When the coherent twin boundary with (112) as the twin plane in vanadium metal (space group Im-3m) (after in-plane rigid-body translation from the ideal structure, 3% compressive strain normal to the plane, including work against the constant stress) is calculated with r2SCAN (remark: not checked against measurements; a lower, probably false magnetic state was set aside), the planar fault energy is 230 mJ/m².

When the reaction O-[C3H9Si]* + HfCp2Me2 → O-Hf(C5H5)2Me* + [C3H9Si]Me (HfCp2Me2 = bis(cyclopentadienyl)dimethylhafnium) at a full inhibitor layer of (dimethylamino)trimethylsilane (bound by SiMe3(NMe2) + H* → SiC3H9* + C2H7N; 2.5 per nm²) on amorphous HfO2 with 6.7 OH per nm² (1.19 nm² cell, gas at 10 Pa) is calculated with transition-state theory on r2SCAN+rVV10 (remark: not checked against measurements; from a constrained structure, not a true saddle; one patch of a glass that a learned potential made; with estimated vibrations), the log10 of the attempt frequency for reaction from the adsorbed state in s⁻¹ at 250 °C is 11.3 and the decadic logarithm of the rate coefficient in s⁻¹ for reaction out of the adsorbed state at 250 °C is -25.6.

We ran harmonic transition-state theory on RPBE//rev-vdW-DF2 on the reaction Zn(C2H5)(hfac)* → Zn(C2H5)* + hfac* on Ir(111) (hfac: hexafluoroacetylacetonate) and found that its log10(k_rev/s⁻¹) at 300 °C, per site at unit coverages is 10.3 and its log10 of the fraction of gas-phase collisions with the surface that lead to reaction at 300 °C is -10.2.

When gaseous TiF(OH)3⁺ (doublet, cation of: fluorotrihydroxotitanium) is calculated with ωB97X-D3(BJ), the ZPE is 1.068 eV, the lowest harmonic vibrational frequency is 22 1/cm and the largest harmonic wavenumber is 3876 1/cm.

We ran ωB97X-D3(BJ) on gaseous InF3 (name: indium trifluoride) and found that its distance between the central In atom and a coordinating F atom is 1.921 angstrom and its F–In–F valence angle is 120 degrees.

When the reaction CHOH* → CH* + OH* on Si-terminated hexagonal MoSi2(10-11) is calculated with optB88-vdW//rev-vdW-DF2 (remark: the same calculation in rev-vdW-DF2 missed its lab check), the intrinsic activation energy of the surface step, from the adsorbed reactant is 0.31 eV.

When the gas-phase reaction GeMe3(SiH3) → GeMe2(SiH3) + Me is calculated with PBE0-D3(BJ), the bond dissociation enthalpy at 298 K is 314.5 kJ mol⁻¹ and the ΔS_rxn at 298 K and 1 bar is 171 J/(mol K).

We ran LDA on wurtzite AlN with Mg on 4.17% of the cation sites and Hf on 4.17% of the cation sites (stress-free, one quasi-random Al44Mg2Hf2N48 cell, single domain) (remark: not checked against measurements) and found that its C11 is 371 GPa, its C12 is 145 GPa, its C13 is 119 GPa, its C33 is 328 GPa and its C44 is 110 GPa.

When a P substitutional on Li in trigonal lithium metaniobate is calculated with DD-RSH-CAM, the P–O nearest-neighbour bond length for charge +4 is 1.70 angstrom, the Δr(P) from the lattice site, q = +4 is 0.28 angstrom, the P–O nearest-neighbour bond length for charge +2 is 1.62 angstrom, the Δr(P) from the lattice site, q = +2 is 0.56 angstrom, the P–O nearest-neighbour bond length for charge +1 is 1.63 angstrom and the Δr(P) from the lattice site, q = +1 is 0.56 angstrom.

We ran r2SCAN with HSE06 band edges on S on O's site in ZnInGaO4 (space group R3m) (on the 3a site with 1 Ga + 3 Zn neighbours at a mean 1.98 Å, in the growth that favours it most, with chemical potentials relative to the elements of -0.54 eV for S and -1.85 eV for O) (remark: an unsure finite-size correction; not checked against measurements) and found that its formation energy E_f of the defect with charge +5 for a Fermi level at the top of the valence band is -2.95 eV, its formation energy E_f of the defect with charge +4 for a Fermi level at the top of the valence band is -2.09 eV and its formation energy E_f of the defect with charge +3 for a Fermi level at the top of the valence band is -0.95 eV.

We ran r2SCAN + spin-orbit coupling on Ni2LuGe2 (space group I4/mmm) (remark: not checked against measurements) and found that its total Fermi surface area, summed over both spins is 28.3 Å⁻², its average Fermi velocity is 5.48 ×10⁵ m/s and its electronic density of states at the Fermi energy, N(EF) is 0.604 states/(eV atom).

We ran r2SCAN on Hf0.5Zr0.5O2:(La,Ta) in the polar Pca2₁ phase, on 3.12% and 3.12% of cation sites respectively (cell and ions relaxed to zero stress, single Hf15Zr15LaTaO64 SQS cell) (remark: not checked against measurements) and found that its average ion-clamped dielectric constant ε∞ is 4.89.